{"compound": "SnZr6Ba", "space_group": "Cmcm, #63", "method": "DFT (r2SCAN)", "bulk modulus [GPa]": 47}
{"compound": "Al3Fe2Si3", "space_group": "P2_1/c, #14", "method": "DFT (r2SCAN)", "bulk modulus [GPa]": 157}
{"compound": "FeMn2H6", "space_group": "Fm-3m, #225", "method": "DFT (r2SCAN)", "magnetization M [μB per atom]": 0.00}
{"compound": "LaAsO4", "space_group": "I4_1/a, #88", "method": "DFT (r2SCAN)", "V/N [A^3/atom]": 13.3}
{"compound": "Sc2PdSb2", "space_group": "R3m", "method": "r²SCAN+rVV10", "E_f [eV/atom]": -1.09}
{"compound": "Ni5GeBi", "space_group": "I4/mmm, #139", "method": "DFT (LDA)", "rigidity modulus [GPa]": 70, "Young's modulus [GPa]": 183}
{"compound": "ordered Ba0.5Ca0.5Te", "space_group": "Fd-3m, #227", "method": "the study of doping limits (r²SCAN+rVV10, against HSE06's band edges)", "n-type Fermi-level limit below EC [eV]": -1.37, "p-type Fermi level limit above Ev [eV]": -0.46}
{"compound": "Ta2Hg2O7 pyrochlore", "system": "(110) face", "method": "r²SCAN+rVV10", "remark": "may be polar", "E_surf [J/m^2]": 1.50}